compound & symmetry & system & method & remark & phonon frequency at 50% cumulative lattice thermal conductivity [THz] & phonon MFP at 50% thermal conductivity accumulation [nm] \\
\hline
3C-SiC & F-43m & Be on C's site, charge +4, Be relaxed off the site, like an interstitial beside a vacancy, no free-carrier scattering, 1e20 defects/cm³, 300 K, relaxation-time approximation & PBEsol (partly with r2SCAN force constants) + T-matrix and Boltzmann transport & the same calculation in r2SCAN missed its lab check on dopants that give free carriers; the defect's scattering is probably a little low; may not be converged in the phonon mesh; from a small supercell, whose images affect the defect strongly & 2.3 & 1900 \\